Calculated properties

We ran r²SCAN on r²SCAN+rVV10 geometries on 2H-WS2 (space group P63/mmc) with N replacing 2.08% of the S atoms (7.7×10²⁰ cm⁻³) (bulk layered solid, periodic dopant array in the neutral charge state, lattice constrained to that of the undoped solid (r2SCAN+rVV10)) (remark: not checked against measurements) and found that its change in Fermi level penetration into the valence band caused by the spin–orbit interaction (undoped host, rigid-band model, matched hole concentration) is -0.001 eV.
When manganese on the gallium sublattice at the P-core 30° Shockley partial dislocation in gallium(III) phosphide [F-43m, No. 216] (Burgers vector 1/6⟨112⟩, line along ⟨110⟩, glide plane (111), core structure: glide set, with its core atoms paired along the line, one defect per 15.4 Å of line) is calculated with r²SCAN, the dNN(Mn), bulk, q = -1 is 2.4 Å, the Löwdin partial charge of Mn in the bulk for the -1 charge state is 1.06 e and the Hirshfeld μ(Mn), bulk site, charge state -1 is 4.25 μB.
We ran LAK with a full core hole on r²SCAN geometries on the O atom (of those within 4 Å) whose 1s level changes most at an O vacancy (charge +2) in In-Ga-Zn oxide (amorphous, 10:1:1 metal atomic ratio) (remark: such values missed their lab check; a learned potential made the glass; some sites aren't minima in HSE06; some sites include a lasting rearrangement of the glass) and found that its spectral center of mass of the oxygen K-edge XAS within 528–548 eV, after 1 eV broadening and alignment to the measured ZnO peak, mean over 16 sites is 538.17 eV, its spectral centre of mass of the O K-edge absorption (528 to 548 eV, 1 eV smearing, calibrated using the measured peak of ZnO, minimum among 16 sites) is 537.71 eV, its highest of 16 site-resolved oxygen K-edge absorption centroids (taken from 528 to 548 eV, spectra broadened by 1 eV and calibrated to the experimental ZnO peak) is 538.49 eV, its dispersion (1 s.d.) of oxygen K-edge X-ray absorption centroids across 16 sites is 0.25 eV, its mean O K-edge absorption centroid energy of the 3 O atoms bonded to 3 In and 1 Zn (window 528–548 eV, broadening 1 eV, energy scale calibrated to the measured peak of ZnO) is 537.84 eV and its intensity-weighted mean energy of O K-edge absorption in the 528–548 eV range, averaged over the 6 sites where the absorber bonds to 4 In, with spectra broadened by 1 eV and calibrated to the measured peak of ZnO is 538.14 eV.
When a free-standing (001) film of 6 cation layers cut from monoclinic (P21/c) HfO2 (2×1 cell, bare, doped with 1 La for Hf and 1 interstitial H per 53 Å² cell, dopants in the outermost cation layer) is calculated with PBEsol on r²SCAN+rVV10 geometries (remark: the same calculation in r2SCAN+rVV10 missed its lab check), the energy of segregation from the slab's innermost layers (negative when energetically favourable) is -3.265 eV per La.
When the gas-phase dissociative ionization e⁻ + SiMe3(SMe) → SiMe2(SMe)⁺ + CH3 + 2 e⁻ is calculated with r²SCAN-D4//ωB97X-D3(BJ) (remark: not checked against measurements), the thermodynamic threshold (T = 0 K) is 9.62 eV.
When a Ga atom (neighbours O at 1.86, 1.86 and 1.86 Å; H at 1.54 Å; nearest metal Zn at 3.16 Å; 1.54 Å from the defect) at an O vacancy holding two H (charge 0; as two H on metals; the missing O was bonded to 2 In, 1 Ga and 1 Zn; nearest metals Zn at 2.0 Å, Ga at 2.4 Å, In at 2.5 Å, In at 2.5 Å and Ga at 3.3 Å) in a-InGaZnO4 (low density, 4.75 g/cc) is calculated with r²SCAN (remark: such values missed their lab check; a learned potential made the glass), the ⁷¹Ga C_Q is -19.8 MHz and the EFG asymmetry parameter η is 0.61.
We ran rev-vdW-DF2 on C2H2 on the (211) surface of iridium and found that its shortest C–Ir bond length between adsorbate and surface is 2.09 Å, its adsorbate C–H bond length is 1.10 Å and its length of the C–C bond in the adsorbed state is 1.45 Å.
When the gas-phase reaction SnH3Et → SnH3 + Et is calculated with r²SCAN-D4//PBE0-D3(BJ), the bond dissociation enthalpy at 298 K is 240.7 kJ mol⁻¹.
When ZrCl4(ads) on bare cubic-phase TaN(100), distorted (adsorbed without dissociation, 0.65/nm²) is calculated with vdW-DF2 (remark: the same calculation in r2SCAN+rVV10 missed its lab check; the clean slab has a lower form in this method; the thin slab distorts; the surface is metastable, as it has a lower form), the electronic adsorption energy ΔE_ads, exothermic negative is -3.02 eV.
When the reaction SiHCl3(g) → SiHCl2* + Cl* (dissociative adsorption) at the two atoms of one dimer (bare Si and bare Si) on otherwise hydrogen-terminated silicon (001)-(2×1) with one germanium atom just below the adsorption site (surface supercell of 2.36 nm²) is calculated with r²SCAN+rVV10, the transition-state interatomic distance of the Si–Si bond made in the reaction is 3.09 Å, the d(Cl–Si) at the TS (bond formed) is 2.41 Å, the d(Si–Cl) at the TS (bond cleaved) is 2.16 Å and the νi(TS), lower bound is 97 1/cm.
When an O vacancy with added N near the interface of amorphous HfO2 on amorphous InGa3Zn2O8 (6.3 Å into the amorphous InGa3Zn2O8 from interface 1) is calculated with r²SCAN (remark: one site in one model; a nearby site is lower; a lower state of another sort isn't counted; a lower structure may be missing; not checked against measurements), the E_bind of N (isolated-atom reference, positive = stable against loss of the atom), EF at the amorphous InGa3Zn2O8 VBM is 2.51 eV and the binding energy of N relative to a free N atom (positive if bound), Fermi level at midgap of amorphous InGa3Zn2O8 is 3.67 eV.
We ran scalar-relativistic LDA on a neutral Ni atom interacting with a neutral Sb atom in vacuum (zero of energy at infinitely separated atoms, lowest electronic state obtained) (remark: not checked against measurements) and found that its interatomic potential at 0.3 Å is 8836.1 eV, its interatomic potential at 0.35 Å is 5939.9 eV, its interatomic potential at 0.4 Å is 4149.3 eV, its interatomic potential at 0.45 Å is 2980.8 eV, its interatomic potential at 0.5 Å is 2127.5 eV and its interatomic potential at 0.6 Å is 1131.8 eV.